Calculated properties

## the aqueous cleavage of the Si-N bond of SiH2(NH2)-NHSiH3 (a cluster model of hydrogen-rich nitride or polysilazane) by water (helped by H3PO4), 3 further explicit waters, etchant at 1 mol/L, associative path
r2SCAN-D4/SMD//B3LYP-D4 results
remark: this method missed its lab check
complexation free energy at 25 °C (reactant complex minus separated reactants): -0.1 kJ mol⁻¹
Gibbs free energy of the first transition state (Si-O bond formation) relative to the separated reactants at 25 °C: 8.9 kJ mol⁻¹
G(first intermediate, adduct) − G(separated reactants) at 25 °C: -30.1 kJ mol⁻¹
Gibbs free energy of TS2 (2 H transfers) relative to the separated reactants at 25 °C: -7.8 kJ mol⁻¹
relative free energy at 25 °C of the adduct formed as the second intermediate, with the sum of the isolated reactants set to zero: -41.2 kJ mol⁻¹
ΔG(isolated reactants → TS3) at 25 °C with the Si-O bond forming in TS3: -10.5 kJ mol⁻¹

## silicon–chlorine bond cleavage by HF in aqueous media on a halogen-etched silicon surface modeled as a Si(SiH$_{3}$)$_{3}$–Cl cluster, 3 additional explicit water molecules, 1 M etchant, associative mechanism
DLPNO-CCSD(T)/CBS//B3LYP-D4 plus ωB97M-V/SMD solvation results
remark: this method missed its lab check
complexation free energy at 25 °C (reactant complex minus separated reactants): 31.9 kJ mol⁻¹
Gibbs free energy of the first transition state (Si-F bond formation) relative to the separated reactants at 25 °C: 42.1 kJ mol⁻¹
Gibbs free energy of the intermediate (adduct) relative to the separated reactants at 25 °C: 30.9 kJ mol⁻¹
Gibbs free energy of the product complex relative to the separated reactants at 25 °C: 8.1 kJ mol⁻¹

## NH$_{3}$-assisted hydrolysis of the Si–O bond in the SiO$_{2}$ cluster model Si(OH)$_{2}$F-OSi(OH)$_{3}$ in aqueous solution, 3 additional explicit water molecules, 1 M etchant, associative mechanism
ωB97M-V/SMD//B3LYP-D4 results
remark: this method missed its lab check
complexation free energy at 25 °C (reactant complex minus separated reactants): -4.2 kJ mol⁻¹
Gibbs free energy of the first transition state (Si-O bond formation) relative to the separated reactants at 25 °C: 37.7 kJ mol⁻¹
G(first intermediate, adduct) − G(separated reactants) at 25 °C: 34.4 kJ mol⁻¹
Gibbs free energy of TS2 (2 H transfers) relative to the separated reactants at 25 °C: 37.9 kJ mol⁻¹
relative free energy at 25 °C of the adduct formed as the second intermediate, with the sum of the isolated reactants set to zero: -1.5 kJ mol⁻¹
Gibbs free energy of TS3 (Si-O bond cleavage) relative to the separated reactants at 25 °C: 35.0 kJ mol⁻¹

## aqueous Ge–Si scission in a GeH$_{2}$(SiH$_{3}$)-SiH$_{3}$ cluster used to model SiGe (H2O as the attacking species, ethylenediamine as the promoter), reactants plus 3 explicit H2O, etchant conc. 1 M, direct non-adduct route
PBE0-D3(BJ)/SMD//B3LYP-D4 results
remark: this method missed its lab check
complexation free energy at 25 °C (reactant complex minus separated reactants): 19.7 kJ mol⁻¹
Gibbs free energy of the intermediate (bond cleaved, new group on the central atom) relative to the separated reactants at 25 °C: 127.8 kJ mol⁻¹
TS2 free energy referenced to the free reactants (H-transfer step, T = 25 °C): 129.8 kJ mol⁻¹
Gibbs free energy of the product complex relative to the separated reactants at 25 °C: 46.3 kJ mol⁻¹

## aqueous oxidation of the Si-Si bond of Si(SiH3)(PH2)(OH)-SiH3 (a cluster model of silicon with phosphorus) by H2O2, 3 more waters included explicitly, 1 mol dm⁻³ etchant, oxidation proceeds stepwise
r2SCAN-D4/SMD//B3LYP-D4 results
remark: this method missed its lab check
complexation free energy at 25 °C (reactant complex minus separated reactants): 19.8 kJ mol⁻¹
G$_{rel}$ of the 1st TS (Si–O formation with 2-fold H transfer, 25 °C, separated reactants as reference): 96.9 kJ mol⁻¹
Gibbs free energy of the intermediate (adduct) relative to the separated reactants at 25 °C: 61.0 kJ mol⁻¹
Gibbs energy at 25 °C of the 2nd TS (forming bond Si–O, breaking bonds Si–Si and O–O, 2 hydrogen transfers) minus that of the separated reactants: 59.5 kJ mol⁻¹
Gibbs free energy of the product complex relative to the separated reactants at 25 °C: -502.0 kJ mol⁻¹

## Si(SiH$_{3}$)$_{3}$-H + H$_{2}$SO$_{5}$ reaction (aqueous Si-H oxidation, cluster model of Si), 3 more explicit waters, c(etchant) = 1 mol/L, etchant preassembled, oxidation in one step
LC-ωPBE-D3(BJ)/SMD//B3LYP-D4 results
remark: this method missed its lab check
complexation free energy at 25 °C (reactant complex minus separated reactants): 36.0 kJ mol⁻¹
Gibbs energy of the transition state relative to the separated reactants (Si-O forms, H-O forms, Si-H breaks, O-O breaks and H transfer, 25 °C): 157.3 kJ/mol
Gibbs free energy of the product complex relative to the separated reactants at 25 °C: -402.2 kJ mol⁻¹

## Ge-Ge scission by OH⁻(aq) (Ge model cluster: Ge(GeH$_{3}$)$_{2}$F-GeH$_{3}$), 3 further explicit waters, etchant at 1 mol/L
PBE0-D3(BJ)/SMD//B3LYP-D4 results
remark: this method missed its lab check
complexation free energy at 25 °C (reactant complex minus separated reactants): 29.1 kJ mol⁻¹
Gibbs free energy of the product complex relative to the separated reactants at 25 °C: 23.1 kJ mol⁻¹

## Si–Si bond cleavage in Si(OH)$_{3}$-SiH$_{3}$ (a cluster model of silicon) via acid hydrolysis with aqueous H$_{3}$O⁺, 3 additional explicit water molecules, 1 M etchant, associative mechanism
ωB97M-V/SMD//B3LYP-D4 results
remark: this method missed its lab check; probably too high, as the hydronium must stay beside the bond
complexation free energy at 25 °C (reactant complex minus separated reactants): 29.2 kJ mol⁻¹
ΔG‡(TS1) vs. separated reactants (Si–O formation + H transfer, 25 °C): 82.4 kJ mol⁻¹
Gibbs free energy of the intermediate (adduct) relative to the separated reactants at 25 °C: 79.4 kJ mol⁻¹
G(TS2) − G(separated reactants) for Si–Si breaking with 3 H transfers at 25 °C: 139.3 kJ mol⁻¹
Gibbs free energy of the product complex relative to the separated reactants at 25 °C: -72.1 kJ mol⁻¹

## the aqueous oxidation of the Si-Si bond of Si(SiH3)3-SiH3 (a cluster model of silicon) by HO2⁻, 3 further explicit waters, etchant at 1 mol/L, multistep oxidation
PBE0-D3(BJ)/SMD//B3LYP-D4 results
remark: this method missed its lab check; a structure keeps a stray imaginary mode
complexation free energy at 25 °C (reactant complex minus separated reactants): 28.4 kJ mol⁻¹

## aqueous oxidation of the Si-Si bond of Si(OSiH3)2(SiH3)-SiH3 (a cluster model of silicon under its native oxide) by HO2⁻, 3 more waters included explicitly, 1 mol dm⁻³ etchant, oxidation proceeds stepwise
PBE0-D3(BJ)/SMD//B3LYP-D4 results
remark: this method missed its lab check
complexation free energy at 25 °C (reactant complex minus separated reactants): 24.5 kJ mol⁻¹
Gibbs free energy of the intermediate (adduct) relative to the separated reactants at 25 °C: -1.6 kJ mol⁻¹
Gibbs free energy of TS2 (Si–O bond formation, Si–Si and O–O bond cleavage) relative to the separated reactants at 25 °C: 9.1 kJ mol⁻¹
Gibbs free energy of the product complex relative to the separated reactants at 25 °C: -532.4 kJ mol⁻¹

## the aqueous cleavage of the Sc-O bond of Sc(OH)2(H2O)-OSc(OH)2(H2O) (a cluster model of Sc2O3) by water, 3 further explicit waters, in pure water, hydrolysis
PBE0-D3(BJ)/SMD//B3LYP-D4 results
remark: this method missed its lab check; includes the metal's uptake of water; the metal may hold too few waters; forms with a further bridge, which can be much lower, were left out
complexation free energy at 25 °C (reactant complex minus separated reactants): -40.1 kJ mol⁻¹
free energy barrier to Sc–O bond breaking measured from the isolated reactants at 25 °C: -5.1 kJ mol⁻¹
Gibbs free energy of the product complex relative to the separated reactants at 25 °C: -23.1 kJ mol⁻¹

## Si-H bond oxidation by aqueous HO$_{2}$⁻ (SiGe cluster model Si(GeH$_{3}$)$_{2}$(SiH$_{3}$)-H), 3 more waters included explicitly, 1 mol dm⁻³ etchant, oxidation proceeds stepwise
ωB97M-V/SMD//B3LYP-D4 results
remark: this method missed its lab check
complexation free energy at 25 °C (reactant complex minus separated reactants): 27.6 kJ mol⁻¹
Gibbs free energy of the first transition state (Si-O bond formation) relative to the separated reactants at 25 °C: 34.0 kJ mol⁻¹
Gibbs free energy of the intermediate (adduct) relative to the separated reactants at 25 °C: 13.7 kJ mol⁻¹
Gibbs free energy of the product complex relative to the separated reactants at 25 °C: -406.8 kJ mol⁻¹

## H$_{3}$PO$_{4}$-mediated Si–N bond breaking with H$_{3}$O⁺ participation in the SiF$_{3}$-NHSiH$_{3}$ cluster model of SiN_x in aqueous media, associative reaction path, 1 M etchant as a preformed complex, 3 added explicit waters
ωB97M-V/C-PCM//B3LYP-D4 results
remark: this method missed its lab check
complexation free energy at 25 °C (reactant complex minus separated reactants): 35.1 kJ mol⁻¹
G(first intermediate, adduct) − G(separated reactants) at 25 °C: 31.7 kJ mol⁻¹
TS2 free energy referenced to the free reactants (H-transfer step, T = 25 °C): 48.7 kJ mol⁻¹
relative free energy at 25 °C of the adduct formed as the second intermediate, with the sum of the isolated reactants set to zero: -4.2 kJ mol⁻¹
G$_{rel}$ of TS3 (Si–O formation + H transfer, 25 °C, zero at isolated reactants): -6.3 kJ mol⁻¹
Gibbs energy of the third reaction intermediate (adduct) minus the summed Gibbs energies of the individual reactants at 25 °C: -33.5 kJ mol⁻¹

## the aqueous cleavage of the Si-Si bond of Si(SiH3)2(OH)-SiH3 (a cluster model of silicon) by water, 4 further explicit waters, in pure water, associative path
r2SCAN-D4/SMD//B3LYP-D4 results
remark: this method missed its lab check
complexation free energy at 25 °C (reactant complex minus separated reactants): 12.3 kJ mol⁻¹
G$_{rel}$ of the 1st TS (Si–O formation with 2-fold H transfer, 25 °C, separated reactants as reference): 78.9 kJ mol⁻¹
G(first intermediate, adduct) − G(separated reactants) at 25 °C: 78.9 kJ mol⁻¹
relative free energy at 25 °C of the adduct formed as the second intermediate, with the sum of the isolated reactants set to zero: 90.5 kJ mol⁻¹
Gibbs energy of the third transition state relative to the separated reactants (Si-Si breaks and H transfer, 25 °C): 94.8 kJ/mol
Gibbs energy at 25 °C of the third reaction intermediate (bond broken, new group bonded to the center) minus that of the separated reactants: 83.2 kJ mol⁻¹

## aqueous cleavage of the Si-Si bond of SiH2(OH)-SiH2PH2 (a cluster model of phosphorus-doped silicon) by water, +3 explicit H2O, pure H2O, direct, no adduct
DLPNO-CCSD(T)/CBS//B3LYP-D4 plus ωB97M-V/SMD solvation results
remark: this method missed its lab check
complexation free energy at 25 °C (reactant complex minus separated reactants): 19.3 kJ mol⁻¹
relative Gibbs free energy of transition state 1 at 25 °C (Si–O bond making, Si–Si bond breaking and H transfer, separated reactants = 0): 114.8 kJ mol⁻¹
Gibbs free energy of the intermediate (bond cleaved, new group on the central atom) relative to the separated reactants at 25 °C: 91.7 kJ mol⁻¹
TS2 free energy referenced to the free reactants (H-transfer step, T = 25 °C): 95.0 kJ mol⁻¹
Gibbs free energy of the product complex relative to the separated reactants at 25 °C: -82.2 kJ mol⁻¹

## aqueous Al-O scission with HF$_{2}$⁻ as the etching species (AlF$_{2}$(H$_{2}$O)-OAl(OH)$_{2}$(H$_{2}$O) cluster for Al$_{2}$O$_{3}$), 3 additional explicit waters, etchant concentration 1 mol/L, via initial coordination of the entering group to the metal
ωB97M-V/C-PCM//B3LYP-D4 results
remark: this method missed its lab check; includes the metal's uptake of water; the metal may hold too few waters; forms with a further bridge, which can be much lower, were left out
complexation free energy at 25 °C (reactant complex minus separated reactants): -24.6 kJ mol⁻¹
Gibbs free energy of the first transition state (Al-F bond formation) relative to the separated reactants at 25 °C: -11.6 kJ mol⁻¹
Gibbs free energy of the first intermediate (bond intact, new non-water ligand on the metal) relative to the separated reactants at 25 °C: -67.4 kJ mol⁻¹
ΔG‡ of TS2 (Al–F bond making with H transfer, 25 °C) measured from the separated reactants: -45.7 kJ mol⁻¹
ΔG(IM2) relative to isolated reactants (bond unbroken, new metal-bound group other than H₂O, T = 25 °C): -80.9 kJ mol⁻¹
Gibbs free energy of TS3 (Al-O bond cleavage) relative to the separated reactants at 25 °C: -56.0 kJ mol⁻¹

## aqueous-phase hydrolysis of the In-P linkage by water in the InCl$_{2}$(H$_{2}$O)-PH$_{2}$ cluster representing InP, 3 extra explicit H2O, pure water, hydrolysis reaction
r2SCAN-D4/SMD//B3LYP-D4 results
remark: this method missed its lab check; includes the metal's uptake of water; the metal may hold too few waters
complexation free energy at 25 °C (reactant complex minus separated reactants): 0.0 kJ mol⁻¹
ΔG‡ of the first step (H transfer) measured from the separated reactants at 25 °C: 62.1 kJ mol⁻¹
free energy of the intermediate with respect to the isolated reactants at 25 °C (bond unbroken, no new group on the metal center except water): 19.3 kJ mol⁻¹
Gibbs free energy of TS2 (In–P bond cleavage) relative to the separated reactants at 25 °C: 34.9 kJ mol⁻¹
Gibbs free energy of the product complex relative to the separated reactants at 25 °C: 29.4 kJ mol⁻¹

## the aqueous cleavage of the Si-Si bond of SiHF2-SiH3 (a cluster model of silicon) by F⁻, 3 further explicit waters, etchant at 1 mol/L, associative path
PBE0-D3(BJ)/SMD//B3LYP-D4 results
remark: this method missed its lab check
complexation free energy at 25 °C (reactant complex minus separated reactants): 35.1 kJ mol⁻¹
Gibbs free energy of the first transition state (Si-F bond formation) relative to the separated reactants at 25 °C: 34.1 kJ mol⁻¹
G(first intermediate, adduct) − G(separated reactants) at 25 °C: -8.3 kJ mol⁻¹
ΔG of TS2 vs. separated reactants (Si–O formation, 25 °C): 26.8 kJ mol⁻¹
relative free energy at 25 °C of the adduct formed as the second intermediate, with the sum of the isolated reactants set to zero: 23.7 kJ mol⁻¹
Gibbs energy of the third transition state relative to the separated reactants (Si-Si breaks, 25 °C): 60.2 kJ/mol

## hydrolysis of the Si-Si bond in Si(OH)$_{3}$-SiH$_{3}$ (a cluster model of silicon) in aqueous solution, +3 explicit H2O, pure H2O, associative
ωB97M-V/SMD//B3LYP-D4 results
remark: this method missed its lab check
complexation free energy at 25 °C (reactant complex minus separated reactants): 12.1 kJ mol⁻¹
Gibbs free energy of the first transition state (Si-O bond formation) relative to the separated reactants at 25 °C: 54.2 kJ mol⁻¹
G(first intermediate, adduct) − G(separated reactants) at 25 °C: 44.8 kJ mol⁻¹
ΔG(TS2) vs. separated reactants (Si-Si breaks, H transfer, 25 °C): 97.6 kJ mol⁻¹
free energy of intermediate 2, with the bond cleaved and a new group on the centre, relative to the isolated reactants at 25 °C: 71.2 kJ mol⁻¹
Gibbs energy ΔG of transition state 3 (involving 3 hydrogen transfers) at 25 °C referenced to the reactants at infinite separation: 72.4 kJ mol⁻¹

## aqueous oxidation of the Si-Si bond of Si(SiH3)(OH)2-SiH3 (a cluster model of silicon) by peracetic acid with HF, nonconcerted oxidation, 3 additional explicit H₂O, 1 M preformed etchant complex
PBE0-D3(BJ)/SMD//B3LYP-D4 results
remark: this method missed its lab check
complexation free energy at 25 °C (reactant complex minus separated reactants): 8.2 kJ mol⁻¹
ΔG‡(TS1) vs. separated reactants (Si–O formation + H transfer, 25 °C): 65.7 kJ mol⁻¹
Gibbs free energy of the intermediate (adduct) relative to the separated reactants at 25 °C: 57.6 kJ mol⁻¹
Gibbs energy at 25 °C of the 2nd TS (forming bond Si–O, breaking bonds Si–Si and O–O, 3 hydrogen transfers) minus that of the separated reactants: 65.5 kJ mol⁻¹
Gibbs free energy of the product complex relative to the separated reactants at 25 °C: -517.1 kJ mol⁻¹

## aqueous cleavage of the In-N bond of [In(OH)3-NH2]⁻ (a cluster model of InN in an alkali) by acid hydrolysis with H3O⁺, reactants plus 3 explicit H2O, etchant conc. 1 M, hydrolysis route
ωB97M-V/C-PCM//B3LYP-D4 results
remark: this method missed its lab check; includes the metal's uptake of water; the metal may hold too few waters
complexation free energy at 25 °C (reactant complex minus separated reactants): -136.3 kJ mol⁻¹
free energy barrier to In–N bond breaking measured from the isolated reactants at 25 °C: -89.2 kJ mol⁻¹
Gibbs free energy of the product complex relative to the separated reactants at 25 °C: -113.0 kJ mol⁻¹

## breaking of the silicon–silicon bond in Si(GeH$_{3}$)(SiH$_{3}$)(OH)-SiH$_{3}$ (a molecular model of SiGe) by the HF$_{2}$⁻ ion in water, 3 additional explicit water molecules, 1 M etchant, associative mechanism
r2SCAN-D4/SMD//B3LYP-D4 results
remark: this method missed its lab check
complexation free energy at 25 °C (reactant complex minus separated reactants): 14.1 kJ mol⁻¹
G$_{rel}$ of the 1st TS (Si–F formation with 2-fold H transfer, 25 °C, separated reactants as reference): 45.3 kJ mol⁻¹
G(first intermediate, adduct) − G(separated reactants) at 25 °C: 32.5 kJ mol⁻¹
free energy of intermediate 2, with the bond cleaved and a new group on the centre, relative to the isolated reactants at 25 °C: 59.6 kJ mol⁻¹
Gibbs energy ΔG of transition state 3 (involving 2 hydrogen transfers) at 25 °C referenced to the reactants at infinite separation: 62.7 kJ mol⁻¹
Gibbs free energy of the product complex relative to the separated reactants at 25 °C: -82.3 kJ mol⁻¹

## the aqueous cleavage of the Si-O bond of Si(NH2)3-OSiH3 (a cluster model of silicon oxynitride) by acid hydrolysis with H3O⁺, 3 further explicit waters, etchant at 1 mol/L, associative path
r2SCAN-D4/SMD//B3LYP-D4 results
remark: this method missed its lab check
complexation free energy at 25 °C (reactant complex minus separated reactants): -21.5 kJ mol⁻¹
Gibbs free energy of the first transition state (Si-O bond formation) relative to the separated reactants at 25 °C: -0.3 kJ mol⁻¹
G(first intermediate, adduct) − G(separated reactants) at 25 °C: -29.5 kJ mol⁻¹
Gibbs free energy of TS2 (3 H transfers) relative to the separated reactants at 25 °C: -15.1 kJ mol⁻¹
relative free energy at 25 °C of the adduct formed as the second intermediate, with the sum of the isolated reactants set to zero: -85.1 kJ mol⁻¹
G$_{rel}$ of TS3 (forming Si···O bond, 2 H transfers, zero at separated reactants, 25 °C): -28.8 kJ mol⁻¹

## the aqueous cleavage of the Si-Ge bond of SiH(GeH3)F-GeH3 (a cluster model of SiGe) by HF, 3 further explicit waters, etchant at 1 mol/L, associative path
ωB97M-V/C-PCM//B3LYP-D4 results
remark: this method missed its lab check
complexation free energy at 25 °C (reactant complex minus separated reactants): 31.3 kJ mol⁻¹
ΔG‡(TS1) vs. separated reactants (Si–F formation + H transfer, 25 °C): 39.1 kJ mol⁻¹
G(first intermediate, adduct) − G(separated reactants) at 25 °C: 41.3 kJ mol⁻¹
Gibbs free energy of TS2 (Si–Ge bond cleavage) relative to the separated reactants at 25 °C: 89.0 kJ mol⁻¹
free energy of intermediate 2, with the bond cleaved and a new group on the centre, relative to the isolated reactants at 25 °C: 69.8 kJ mol⁻¹
ΔG‡ for H transfer via TS3 measured from the separated reactants at 25 °C: 100.6 kJ mol⁻¹